We ran r²SCANh on ordered Mg₀.₅Zn₀.₅O in P4/mmm ([110] axis strained uniaxially by +1%) and found that its calculated band gap is 3.19 eV. Experiment gives Mg0.5Zn0.5O (alloy) a band gap of 4.5 eV (film). We ran MACE-MPA-0 (machine-learned potential) on PdFeOTe in P4/nmm (-1.5% uniaxial strain along [110], other dimensions held) (remark: doubtful: this method may have relaxed the cell to another structure than the given one; without LO-TO splitting) and found that its highest zone-center phonon is 496 cm⁻¹. We ran RS-DDH on CuAgSi₂N₂O₂ in Pm and found that its calculated smallest direct gap is 2.977 eV. When PtTe in R-3m ((0001) in-plane biaxial strain of +0.8%) is calculated with r²SCAN+rVV10, the density of states within about 0.2 eV of the Fermi level is 0.446 states/eV per atom and the mean Fermi velocity is 8.269 10⁵ m/s.